Calculated properties

At the r²SCAN+D3(BJ)-ATM level, Ga1 Li2 Sc1 Se4 (No. 82) shows a static k value of 7.9.
According to r2SCAN meta-GGA, MgY2In (Immm) has a volume per atom of 26.6 Å³/atom.
According to DFT (PBEsol), Ge1 K1 Sb1 (No. 186) has a volume per atom of 31.1 Å³/atom.
According to RS-DDH, Ga1 In3 S4 (No. 160) has a computed smallest valence-to-conduction band gap at the same k-point of 1.850 eV.
At the r²SCAN+D3(BJ) level, Al1 Ga1 O2 S2 Zn1 (No. 5) shows a computed energy gap of 1.95 eV.
At the DFT (PBEsol) level, Ag1 Zn2 Zr1 (No. 216) shows an electron-phonon resistivity at 300 K of 25.0 μΩ cm.
According to HSE03+SOC, Co1 Ir1 Nb1 Ru1 (No. 47) ((001) biaxial strain, ε = +0.8%) has a computed energy gap of 0.00 eV.
At the HSE12 level, Ni3 Pt1 (No. 166) shows a volume per atom of 12.9 Å³/atom.
According to PET-MAD-S 1.6 (machine-learned potential), Li2CsCl3 (Immm) (remark: without LO-TO splitting) has an ω$_{max}$(Γ) of 361 1/cm.
According to HISS, Cu2 Mg1 Se1 Si1 Te3 (No. 8) (remark: without LO-TO splitting) has an ω$_{max}$(Γ) of 402 1/cm.
According to HSE06+D3, CaAgSeI (R-3m) has a computed smallest valence-to-conduction band gap at the same k-point of 2.551 eV.
According to DFT (PBEsol), CuAu-ordered GaAlN$_{2}$ (pressure: 4 GPa) has a relative volume variation of -1.949 %.
According to SevenNet-l3i5 (machine-learned potential), Cd1 Pb2 Sn1 Te4 (No. 160) has a volume per atom of 33.1 Å³/atom.
According to DD-RSH-CAM, MgV2O6 (C2/m) has a computed smallest valence-to-conduction band gap at the same k-point of 6.017 eV.
According to PET-OMAD-S (machine-learned potential), Al1 In3 N2 P2 (No. 38) has a maximum zone-centre phonon frequency ω$_{max}$ of the modelled cell of 493.0 1/cm.
According to PET-OMat-S+D3(BJ) (machine-learned potential), H1 Na1 Te1 Zn1 (No. 166) has a volume per atom of 20.8 Å³/atom.